First-principles data

When MgCu₂SiSe₄ (Pmn2₁) (ε = +2.4% along [010], all other strain components zero) is calculated with r2SCAN (remark: doubtful), the εs is 9.2.
When Li2Zn2AsP (Cm) (-1.2% uniaxial strain along [100]) is calculated with r2SCAN, the εs is 19.7.
When PbNb₂O₆ (C2/m) is calculated with PBEsol, the εs is 27.7. Measurements on PbNb2O6 (tungsten bronze) find a static permittivity of 225 (ceramic, 298 K).
We ran r2SCAN on RaPdO₃ (P6₃mc) and found that its εs is 15.4.
When FrInS₂ (C2/c) is calculated with r2SCAN+D3(BJ), the εs is 8.0.
We ran PBEsol on pyrite-type ZnO₂ ((001) biaxial strain, ε∥ = -4.5%, ε⊥ = 0) and found that its εs is 9.2.
We ran r2SCAN on BaSnWO6 (P312) (on the lattice of BaPtWO6) and found that its εs is 14.7.
We ran PBEsol on RbScIn₂Cl₆ (R3) and found that its εs is 12.5.
When ordered Zn₀.₇₅Cd₀.₂₅S (P4̄3m) is calculated with r2SCAN+D4, the εs is 8.7.
When bixbyite Al2O3 (Ia-3) is calculated with PBEsol, the εs is 9.9. Measurements on Al2O3 (α, R-3c) find a static permittivity of 9.6 (298 K, 99% alumina ceramic).
When NaKH2 (R3m) is calculated with PBEsol, the εs is 10.8.
We ran r2SCAN on Ga₂STe₂ (Imm2) and found that its εs is 11.1.
When SiC₂N₄ (Pn3̄m) (at 3 gigapascals) is calculated with PBEsol, the εs is 4.7.
We ran PBEsol on Na₂InSbI₃Br₃ (P1) (remark: doubtful) and found that its εs is 20.9.
We ran PBEsol on Au₂Sc₂SeS₃ (Cm) (remark: doubtful) and found that its εs is 12.1.
When RbKBr2 (R-3m) is calculated with LDA, the εs is 4.9.
We ran r2SCAN+D3(BJ) on Cs₂SnCl₄Br₂ (C2/m) and found that its εs is 6.1.
We ran r2SCAN+D3(BJ)-ATM on trigonal silver fulminate (AgNCO) (R3̄) and found that its εs is 6.3.
We ran PBEsol on LiRhS₂ (P3̄m1) (remark: doubtful) and found that its εs is 19.0.
When NaLi3Br4 (Pm-3m) is calculated with LDA, the εs is 14.3.
We ran r2SCAN+D3(BJ)-ATM on Sr₅CdO₆ (C2/m) and found that its εs is 20.1.
We ran r2SCAN on monoclinic Ga2S3 (Cc) (-1.2% biaxial strain in the (001) plane) and found that its εs is 9.4. When unstrained Ga2S3 (γ, F-43m) is measured, the static permittivity is 7.5 (298 K, infrared reflectivity).
We ran PBEsol on SrCa₂PbTe₃Se (Pm) and found that its εs is 20.6.
We ran PBEsol on In2SSe2 (C2/m) (remark: doubtful) and found that its εs is 31.3.